Calculations on the (0001) face of potassium hexanitroruthenate(II) [#148] (terminated by K over 3 O) with r²SCAN yield an E_surf of 0.18 J/m². Calculations on AuIn2Pt (10-10) [#164] (terminated by In over PtAu) with r²SCAN yield a work function Φ of 4.03 eV. With r2SCAN with HSE06 band edges, we obtain for an In_Cd center in CdCu2GeS3Te [#8] (in the growth that favours it most) a defect formation enthalpy with the Fermi energy at midgap of 0.36 eV. With r2SCAN with HSE06 band edges, we obtain for an Al_Mg center in Mg3Nb2O8 [#64] (site 8e at 0.25 0.13 0.25) (remark: further charges may be stable) a zero-phonon line (ZPL) for hole capture at q = 0 of 5.05 eV, a lattice reorganization energy λ (h⁺ capture, initial q = 0) of 1.35 eV, an average phonon energy for hole capture in charge state 0 of 58 meV, a lower-bound estimate of the Huang–Rhys parameter S for hole trapping in charge state 0 of 23.0, a classical hole capture barrier (q = 0) of 2.54 eV and a peak photon energy emitted if hole capture by the 0 charge state is radiative of 3.70 eV. With r2SCAN with HSE06 band edges, we obtain for Hf on Lu's site in Lu(SeO3)F [P21/m] a luminescence band width at 300 K for capture of a hole by the defect with charge 0 of 0.87 eV. Calculations on a Mg_Al center in Al3As5Ba3 [#167] (site 18e at 0.27 0 0.25) with r2SCAN+rVV10 with HSE06 band edges yield a no. of unpaired electrons for defect charge 0 of 1 and a no. of unpaired electrons for defect charge -1 of 0.00. With r²SCAN, we obtain for a V_Ba^{0} center in BaO6Ta4 [#123] (Ba-rich) an E_f of 3.36 eV. With r2SCAN+rVV10 with HSE06 band edges, we obtain for a V_Sb center in PSbSr2Zn [#11] (in the growth that favours it most) (remark: further charges may be stable) a defect formation enthalpy with the Fermi energy at midgap of 2.39 eV. Calculations on the (001) surface of La2W2Si2C [C2/m] (ending in LaSi over W) with r²SCAN yield an E_surf of 1.12 J/m². With r²SCAN, we obtain for CNY4 (011) [#74] (terminated by 3 Y over Y and, on the other side, terminated by C over 3 Y) an avg. surface energy γs of 1.49 J/m² and a half the trace of the mean surface stress tensor (tensile positive) of 0.3 N/m. Calculations on I on Te's site in TiGeTe6 [C2/m] (site 4i at 0.35 0 0.98) with DD-RSH-CAM yield an ε(1+/0) − Ev of 0.52 eV and a donor ionization energy (1+/0) of 0.00 eV. Calculations on TiW7 (100) [#123] (terminated by TiW3 over 4 W) with r²SCAN yield a work function Φ of 4.75 eV.